Computed values

Compound	Space group	Functional	Mean Bader basin volume (Hf) [Å³]	Mean Bader basin volume (Ga) [Å³]	Mean Bader basin volume (Si) [Å³]
GaHf2Si	P2_1/m	r²SCAN	15.3	19.4	20.8